Q: What does CCSD(T)//ωB97X-D3(BJ) give for the gas-phase protolysis Sn(CH3)2(OH)2 + H2O → Sn(CH3)(OH)3 + CH4?
A: The heat of reaction ΔH at 298 K is -45.7 kJ mol⁻¹.

Task: estimate the r²SCAN+rVV10 result for the reaction CCl4(g) → CCl3* + Cl* (dissociative adsorption; CCl3 goes to the As atom and Cl to the Ga atom) at two bonded surface atoms (bare Ga and bare As) on clean GaAs(110) (1.35 nm² cell).
Answer: Bader charge on the reacting As atom in the transition state -0.63 e, Bader charge on the reacting Ga atom in the transition state 0.85 e, Bader charge on the reacting C atom in the transition state 0.47 e and Bader charge on the reacting Cl atom in the transition state -0.48 e

Q: What does RPBE//r²SCAN+rVV10 give for the reaction F* + H* → HF(g) (recombinative desorption) at two neighbouring top atoms (Si-F and Ge-H) on hydrogen-passivated silicon (111) surface outside the reaction site (surface supercell of 1.15 nm²) (remark: not checked against measurements; a state with two lone dangling bonds may have a lower, spin-polarized form)?
A: The energy of reaction to the separated products is 2.65 eV.

Q: What does hybrid DFT (HSE06) give for substitutional Mo on the Cd site in cadmium telluride?
A: The zero-phonon line for hole capture in charge state 0 is 0.91 eV, the lattice reorganization energy λ (h⁺ capture, initial q = 0) is 0.27 eV, the mean phonon energy of the q → q + 1 hole-capture transition with q = 0 is 15 meV, the lower bound on the electron–phonon coupling strength (Huang–Rhys S) for hole capture at defect charge 0 is 18.2, the ΔE_b (classical, nonradiative hole capture, q = 0) is 0.39 eV and the peak emission energy E_em for hole capture at charge 0 (if radiative) is 0.64 eV.

Q: What does r²SCAN+rVV10//rev-vdW-DF2 give for the reaction SiH3N(CH3)2* → N(CH3)2* + SiH3* on Si-terminated tetragonal WSi2(112) precovered with 12.9 O per nm² (A = 1.24 nm²) (remark: the same calculation in rev-vdW-DF2 missed its lab check on clean surfaces' barriers; the surface itself rearranges; may include a further rebuilding of the surface; it binds differently on the clean surface)?
A: The E_TS(covered) − E_TS(clean), both relative to the gas phase is 1.09 eV.

Task: estimate the LC-ωPBE-D3(BJ)/SMD//B3LYP-D4 result for the aqueous cleavage of the Si-O bond of Si(OH)2F-OSi(OH)3 (a cluster model of SiO2) by HF (2 further explicit waters, etchant at 1 mol/L, associative path) (remark: this method missed its lab check).
Answer: product-complex free energy at 25 °C, referenced to the free reactants 18.9 kJ mol⁻¹

Q: What does DFT (PBEsol) give for wz-ZnO with a cation-site Ca concentration of 8.33% (-2% biaxially strained (0001) film, disorder represented by a single Zn44Ca4O48 SQS, concerted polarization flip through the flat-layered hexagonal structure) (remark: the same calculation in r2SCAN+rVV10 missed its lab check; real films switch at far lower fields)?
A: The intrinsic coercive field from the maximum slope of the switching path, forward is 37.1 MV/cm and the E_c (intrinsic, max. path slope, backward) is 37.3 MV/cm.

Task: estimate the r²SCAN on PBEsol geometries result for randomly distributed substitutional Sb on Al sites in nickel monoaluminide (Pm-3m) (concentration 6% on the aluminum sublattice, 2.8 per 100 sites overall).
Answer: estimated relative weight of Ni states in the Fermi-level PDOS 90 %, estimated relative weight of Al states in the Fermi-level PDOS 8 % and estimated relative weight of Sb states in the Fermi-level PDOS 1 %

Q: What does DFT (LDA) give for P42/nmc tetragonal ZrO2, Sc on 12.5% of cation sites, compensating O vacancies on 3.12% of O sites (epitaxial constraint: polar phase (111), biaxial strain -2%, orientation of lowest energy for this phase, 1 SQS, Zr28Sc4O62) (remark: not checked against measurements)?
A: The pseudocubic short-axis length is 5.010 Å, the intermediate axis length of the pseudocubic unit cell is 5.026 Å and the longest pseudocubic axis is 5.057 Å.

Q: What does DFT (r2SCAN) give for an In atom (bonded to 6 O at 2.09 to 2.34 Å) in amorphous In-Zn-O with In:Zn = 2:1 (defect-free, melt-quenched sample 6) (remark: such values missed their lab check, which had only other elements; a learned potential made the glass)?
A: The quadrupole coupling constant C_Q of ¹¹⁵In is -147 MHz and the EFG asymmetry parameter η is 0.53.

Task: estimate the rev-vdW-DF2 result for an ordered monolayer of the alkyne C6H10 (R-C≡CH → RCC* + ½ H2, R = butyl) on (111) face of bare aluminum (4.15 molecules per square nanometre, with 2 in the computational cell).
Answer: number of gauche defects in the tails 0 per cell, average number of molecule–surface bonds 2 per molecule and avg. bond length, adsorbate C to substrate Al 2.15 Å

Task: estimate the DFT (r2SCAN) result for a H–Nb defect pair (H(i)–Nb(Zr)) in monoclinic zirconium oxide (P21/c) (charge 0, atom: Nb with 1 H at 1.71 Å and 7 O at 1.96 to 2.31 Å, part of the defect).
Answer: ground-state q_Bader(Nb) 2.62 e

Q: What does rev-vdW-DF2 give for bond scission in AlH(CH3)2* to give AlH(CH3)* and CH3* on the RhAl(110) slab terminated by Al and Rh and precovered with rhodium at 15.8 atoms/nm² (A = 1.01 nm²) (remark: this method missed its lab check on clean surfaces' barriers; the barrier may be far too high, as the top wasn't joined to the reactant; no saddle, as the path falls straight to the products)?
A: The highest energy on the proposed pathway, relative to the vapor-phase reactant is -2.92 eV.

Q: What does r²SCAN+rVV10 give for a 3-atom W cluster on hydroxylated monoclinic HfO2(-111), with 2.3 terminal OH and 2.3 bridging OH per nm² (unreacted with the surface) (remark: this method missed its lab check; rests on an intact structure that is metastable against reacting with the surface)?
A: The energy of the non-flat (heaped or upright) geometry referenced to the flat-lying geometry is 0.76 eV.

Q: What does HSE06 on r²SCAN geometries give for an O atom (bonded to 3 Ga; 2.49 Å from the defect) at an O vacancy with one H 2.4 Å away (charge -1; as H on metal; the missing O was bonded to 1 Ga and 2 Zn; the metals nearest to the vacant site are Ga at 1.4 Å, Zn at 1.6 Å, Zn at 1.7 Å, Ga at 3.3 Å and Ga at 3.4 Å) in amorphous Ga-Zn oxide (Ga:Zn = 1:1) (remark: such values missed their lab check; a learned potential made the glass; metals trap two of the electrons)?
A: The ¹⁷O C_Q is 5.67 MHz.

Q: What does B2GP-PLYP-D3(BJ)//ωB97X-D3(BJ) give for the gas-phase dissociative ionization e⁻ + NiCl2(tmeda) → NiCl(tmeda)⁺ + Cl + 2 e⁻ (tmeda: tetramethylethylenediamine) (remark: not checked against measurements)?
A: The thermochemical threshold at 0 K is 9.67 eV.

Task: estimate the ωB97X-D3(BJ) result for the gas-phase pre-insertion complex of SnCl2 and SiF2 leading to Sn(SiClF2)Cl (2S+1 = 1).
Answer: molar entropy at 298 K and 1 bar referenced to the isolated reactants -154.9 J/(mol K), Sn–F distance for the extra bond between the two reactants 2.30 Å, Mayer bond order of the additional Sn–F bond between the two reactants 0.24 and sum of Hirshfeld charges on the atoms of the first reactant 0.10 e

Q: What does DFT (r2SCAN) give for a Ga atom (bonded to 4 O; 2.23 Å from the defect) at an O vacancy with two H 4.2 and 7.2 Å away (charge +2; as one H on metal and a hydroxyl; the missing O was bonded to 3 Ga; the metals nearest to the vacant site are Ga at 1.9 Å, Ga at 2.2 Å, Ga at 2.3 Å, Ga at 3.0 Å and Ga at 3.0 Å) in amorphous In-Ga-O with In:Ga = 1:5 (remark: such values missed their lab check; a learned potential made the glass; the sign means little, as η is near 1)?
A: The ⁷¹Ga C_Q is 10.3 MHz and the EFG asymmetry parameter η is 0.92.

Q: What does optB88-vdW on rev-vdW-DF2 geometries give for an ordered monolayer of the carboxylic acid C8H8O2 (R-COOH → RCOO* + H*, R = benzyl, H* on a surface anion) on pristine α-Al2O3(0001) (5.11 molecules per square nanometre, with 2 in the computational cell) (remark: this kind of calculation missed its lab check; such changes were mostly too negative; includes a rearrangement of the surface)?
A: The surface-dipole contribution to the work function change on coating (vacuum-level step, no band bending) is -0.82 eV.

Q: What does HSE06 on r²SCAN geometries give for an O atom (bonded to 1 Ga and 2 Zn; 3.84 Å from the defect) at interstitial H (charge +1; as a hydroxyl; nearest metals Zn at 2.3 Å, Zn at 2.4 Å, Zn at 2.5 Å, Ga at 2.8 Å and Zn at 2.8 Å) in a-InGaZnO (In:Ga:Zn = 1:3:6) (remark: such values missed their lab check; a learned potential made the glass)?
A: The ¹⁷O C_Q is -4.67 MHz.

Task: estimate the r²SCAN ΔSCF result for a Zn–Sn defect pair (Zn(Ga)–Sn(Ga)) in gallium(III) nitride (charge 0, atom: Sn with 4 N at 2.02 to 2.05 Å, part of the defect) (remark: such values missed their lab check, which had only other elements).
Answer: Sn 3d XPS chemical shift vs. Sn on the Ga site (q = +1) -0.49 eV, initial-state Sn 3d binding-energy shift with respect to the Sn_Ga defect with charge +1 -0.49 eV and final-state component of the Sn 3d CLS (vs. Sn_Ga with q = +1) 0.00 eV

Q: What does rev-vdW-DF2 give for SiH3Cl(a) → SiH3(a) + Cl(a) on Si-terminated t-MoSi2(112) predosed to a coverage of 6.5 Br atoms/nm² (A = 1.24 nm²) (remark: this method missed its lab check on clean surfaces' barriers; the surface itself rearranges; the layer has a lower arrangement that the search missed; the barrier may be too high, as the path starts above the reactants' lowest state; the layer rearranges into a higher form than its reference, and a lower one may exist)?
A: The activation energy from the adsorbed reactant is 2.02 eV.

Task: estimate the LAK with a full core hole on r²SCAN geometries result for an O atom (neighbours Ga at 1.85 Å (which has 5 O), Ga at 1.96 Å (5 O), In at 2.08 Å (5 O)) in amorphous In-Ga oxide (In:Ga = 2:1) (defect-free, quenched sample 5, 1 eV broadening, energy scale calibrated to ZnO's measured peak) (remark: not checked against measurements; a learned potential made the glass).
Answer: O K-edge absorption cross section at the 1st of 2 peaks 1.18 Mb and O K-edge XAS peak cross-section (peak 2 of 2) 0.64 Mb

Q: What does r²SCAN+rVV10 give for NbCl5 adsorbed on bare CoSi2(111), ending in a Si-Co-Si trilayer (coverage 0.91 per nm², intact) (remark: partly dissociated, with a bond stretched by over 18%; at best metastable, as a reacted form is lower in r2SCAN+rVV10)?
A: The shortest Nb(adsorbate)-Co(surface) bond length is 2.74 Å, the shortest Nb(adsorbate)-Si(surface) bond length is 2.75 Å, the shortest Cl(adsorbate)-Co(surface) bond length is 2.32 Å, the shortest Cl(adsorbate)-Si(surface) bond length is 2.20 Å and the largest Nb-Cl bond length change, adsorbed minus free molecule is 0.592 Å.

Task: estimate the optB88-vdW//rev-vdW-DF2 result for the elementary step SiH3N(CH3)2(ads) → SiH2N(CH3)2(ads) + H(ads) on CsCl-structured RuSi(110) terminated by both Ru and Si, at N(CH3)2 precoverage of 4.1 nm⁻² (A = 0.97 nm²) (remark: the same calculation in rev-vdW-DF2 missed its lab check on clean surfaces' barriers; the surface itself rearranges; the layer rearranges into a higher form than its reference, and a lower one may exist; a pose with a barely broken bond is lower; an adsorbed state may be short-lived; an earlier saddle may be higher; the top lies below the separated reactants or products).
Answer: activation energy from the adsorbed reactant -0.03 eV

Task: estimate the r²SCAN+rVV10 result for the band of the antisymmetric Mo-F stretch of F bonded to Mo (mixed with the torsion of NH2 bonded to Si; one mode per cell) at the reacting site after the step N-MoF5* + NH3 → N-MoF4(NH2)* + HF (earlier: MoF6 binds at N-H and loses F as HF; one surface proton had also moved) on (0001) surface of β-Si3N4 bearing 6.0 NH2 and 6.0 NH per square nanometer (simulation cell of 1.5 nm²) (remark: the product may have lower forms).
Answer: average interatomic distance in the bonds that stretch 1.974 Å and Cartesian harmonic force constant k coupling the two atoms along their bond 10.4 eV/Å²

Task: estimate the PBE0-D3(BJ)//ωB97X-D3(BJ) result for the gas-phase reaction SiI(CH3)2(N(CH3)2) + HI = SiI2(CH3)(N(CH3)2) + CH4.
Answer: heat of reaction ΔH at 298 K -79.9 kJ mol⁻¹

Q: What does DFT (PBEsol) give for the band of the B-O stretch of O bonded to B and Si (mixed with the symmetric B-O stretch of OH bonded to B; one mode per cell) at the reacting site before the step B-O-H* + HfCl4 → B-O-HfCl3* + HCl (earlier: BCl3 binds at O-H and loses Cl as HCl, then H2O replaces the grafted group's Cl with OH, releasing HCl (twice)) on α-cristobalite SiO2(101) surface with 4.9 single silanol groups per nm² (simulation cell of 1.6 nm²)?
A: The average interatomic distance in the bonds that stretch is 1.358 Å.

Q: What does HSE06 at r²SCAN's lattice give for C on P's site next to Si on In's site in zinc-blende InP (F-43m) (charge 0, C3v symmetry, local vibrational mode: the 3rd highest of 6 found about its light atoms, 2-fold degenerate) (remark: further local modes may be missing)?
A: The harmonic mode frequency ω (64-site supercell, Brillouin zone sampled at one point) is 374 1/cm.

Q: What does HSE06+D3(BJ)//r²SCAN+rVV10 give for the Ru_2 cluster on OH/H-terminated Si(100)-(2×1) (one OH and one H per dimer, all OH on the same side of the dimer row) (energetically lowest form found, including reactive binding to the surface) (remark: the same calculation in r2SCAN+rVV10 missed its lab check; may include a change of the surface itself; an atom lies within the surface; the lowest form lies wholly beneath the top layer; it reacts with the surface, and a lower structure may well be missing)?
A: The E_b = [n E_adatom/slab − E_cluster/slab − (n − 1) E_slab]/n is 0.52 eV and the E_b/n relative to isolated gas-phase atoms (positive = bound) is 5.56 eV.

Q: What does r²SCAN+rVV10 give for layered hexagonal AlN alloyed with Mg and Ti (8.33% and 8.33% of the cation sublattice, respectively), flat layers imposed (+1% biaxial strain relative to the wurtzite phase's (0001) plane, one Al40Mg4Ti4N48 SQS cell)?
A: The V per cation is 19.05 Å³, the axial ratio is 1.370 and the σ_∥ (mean in-plane stress, tensile positive) is -24.3 GPa.

Q: What does one-shot HSE06 on r²SCAN+rVV10 orbitals and geometries give for a slab model of the monoclinic ZrO2 (-111) surface (P21/c, free-standing, 6 cation layers) (2 substitutional In (Zr site, second cation layer) and 1 V_O per 44 Å² supercell, clean slab) (remark: the same calculation in r2SCAN+rVV10 missed its lab check; includes a move of the O vacancy to the surface)?
A: The E_seg of In from mid-film, negative = favorable is -0.272 eV per In.